Simulation summary

Li3PS2Se2 (space group Fmm2), neutral S-on-Se antisite, 32-atom cell, from the pure elements
functional: RPBE
remark: doubtful: it includes the strain energy of another functional's geometry
energy of formation: -0.39 eV

C3Ge (space group P-4m2), neutral Li interstitial defect, 32-atom simulation cell, C-rich chemical potentials
functional: r²SCAN
remark: doubtful: it includes the strain energy of another functional's geometry
energy of formation: 3.91 eV

GeSi (space group Pmma), neutral Ge-on-Si antisite, +3% biaxial strain in the (010) plane (cubic {110}), 32-atom supercell, Si-rich conditions
functional: PBEsol
energy of formation: -0.14 eV

MgO2Sn (space group P2_1/m), neutral Mg vacancy (4-fold site), 32-site supercell, all Δμ = 0 relative to the elemental phases
functional: r2SCAN+D3(BJ)
remark: doubtful: it includes the strain energy of another functional's geometry
energy of formation: 6.81 eV

O4TiZr (space group I-4m2), neutral Zr-on-Ti antisite, biaxially strained by -1% in the (001) plane, supercell of 30 atoms, pure-element chemical potentials
functional: PBE
remark: doubtful: it includes the strain energy of another functional's geometry
energy of formation: -0.80 eV

Hf2N6TiZr3 (space group P3m1), neutral Hf vacancy (site 2 of 2), 48-site supercell, all Δμ = 0 relative to the elemental phases
functional: PBEsol
remark: doubtful
energy of formation: 3.37 eV

Nb2O8TaV (space group Cmm2), neutral O vacancy (site 2 of 4), 24-site supercell, all Δμ = 0 relative to the elemental phases
functional: PBEsol
energy of formation: 5.95 eV

GeSb2Se4 (space group R3m), neutral Sb vacancy (site 1 of 2), 28-site supercell, all Δμ = 0 relative to the elemental phases
functional: rev-vdW-DF2
energy of formation: 1.39 eV

CdHgTe2 (space group P-4m2), neutral Hg vacancy, 32-atom cell, from the pure elements
functional: PET-OMAD-S (machine-learned potential)
energy of formation: 1.55 eV

CsMnSb (space group P4/nmm), neutral B interstitial defect, 24-site supercell, all Δμ = 0 relative to the elemental phases
functional: MACE-MPA-0 (machine-learned potential)
energy of formation: 0.71 eV

ZnO (space group Imm2), neutral O vacancy, under -4.5% of biaxial strain in the (110) plane, 32-atom cell, O-rich
functional: MACE-MPA-0 (machine-learned potential)
energy of formation: 3.68 eV

alpha-quartz GeO2, neutral Cu interstitial defect, 27-atom simulation cell, Ge-rich chemical potentials
functional: MACE-MPA-0 (machine-learned potential)
energy of formation: 1.56 eV

AlInMgO4 (space group R3m), neutral O vacancy (next to 3 Al), 28-site supercell, all Δμ = 0 relative to the elemental phases
functional: MACE-MPA-0 (machine-learned potential)
energy of formation: 6.85 eV

AlInN4Sc2 (space group P2/m), neutral Sc-on-In antisite, 32-site supercell, all Δμ = 0 relative to the elemental phases
functional: PBEsol
energy of formation: -4.63 eV

Bi3SbSe2Te4 (space group Cm), neutral Se vacancy (site 2 of 2), 30-site supercell, all Δμ = 0 relative to the elemental phases
functional: PET-MAD-S 1.6 (machine-learned potential)
remark: doubtful: it includes the strain energy of another functional's geometry
energy of formation: 1.73 eV

MoN3TaW (space group R3), neutral Ta-on-Mo antisite, 24-site supercell, all Δμ = 0 relative to the elemental phases
functional: r²SCAN
energy of formation: -1.87 eV

AlB3N4 (space group Pm), neutral H interstitial defect, 32-site supercell, all Δμ = 0 relative to the elemental phases
functional: MACE-MPA-0 (machine-learned potential)
remark: doubtful: it includes the strain energy of another functional's geometry
energy of formation: 1.01 eV

NbS3TeW (space group P3m1), neutral W vacancy, 24-site supercell, all Δμ = 0 relative to the elemental phases
functional: PBE+D3(BJ)
energy of formation: 6.03 eV

InN6Sc5 (space group P2/m), neutral Sc vacancy (site 2 of 3), 24-site supercell, all Δμ = 0 relative to the elemental phases
functional: PBE
remark: doubtful: it includes the strain energy of another functional's geometry
energy of formation: 9.23 eV

Mg6SeSTe4 (space group C2/m), neutral Mg vacancy (site 1 of 2), 36-atom cell, from the pure elements
functional: PBE+D3
remark: doubtful: it includes the strain energy of another functional's geometry
energy of formation: 2.90 eV

Al4AsP3 (space group R3m), neutral P vacancy (site 1 of 3), 32-site supercell, all Δμ = 0 relative to the elemental phases
functional: MACE-MPA-0 (machine-learned potential)
energy of formation: 3.58 eV

NbO4Y (space group P2_1), neutral Nb-on-Y antisite, 24-site supercell, all Δμ = 0 relative to the elemental phases
functional: SevenNet-0+D3(BJ) (machine-learned potential)
energy of formation: 3.59 eV

IrMoO5 (space group Amm2), neutral Ir vacancy, 28-site supercell, all Δμ = 0 relative to the elemental phases
functional: r²SCAN
remark: doubtful: it includes the strain energy of another functional's geometry
energy of formation: 2.51 eV

Sb4Se3Te3 (space group P-1), neutral Te vacancy (3-fold site), 30-site supercell, all Δμ = 0 relative to the elemental phases
functional: LDA
energy of formation: 1.42 eV

ZrNbO4 (space group P-4m2), neutral Zr-on-Nb antisite, 24-atom cell, from the pure elements
functional: PBEsol
energy of formation: -3.30 eV

MoNbSe4 (space group P-6m2), neutral Se-on-Nb antisite, 24-site supercell, all Δμ = 0 relative to the elemental phases
functional: PBE+D3(BJ)
energy of formation: 3.87 eV

AlGeSr (space group P-6m2), neutral Al-on-Ge antisite, 24-site supercell, all Δμ = 0 relative to the elemental phases
functional: LDA
remark: doubtful: it includes the strain energy of another functional's geometry
energy of formation: 0.67 eV

GeO8SiZn4 (space group I-4), neutral Cu interstitial defect, 28-site supercell, all Δμ = 0 relative to the elemental phases
functional: PET-OMAD-S (machine-learned potential)
energy of formation: 3.19 eV

B6La (space group Pm-3m), neutral B vacancy, 28-atom simulation cell, La-rich chemical potentials
functional: PET-OMAD-S (machine-learned potential)
energy of formation: 2.20 eV

cubic antiperovskite ClNa3O, neutral Na vacancy, 35-site supercell, all Δμ = 0 relative to the elemental phases
functional: LDA
energy of formation: 2.96 eV

orthorhombic PtSi (space group Pnma), neutral Si-on-Pt antisite, 32-atom simulation cell, Pt-rich chemical potentials
functional: PBEsol
energy of formation: 4.49 eV

GeSi3O8 (space group C2/m), neutral Si vacancy (site 1 of 2), 36-atom cell, from the pure elements
functional: PBEsol
energy of formation: 14.51 eV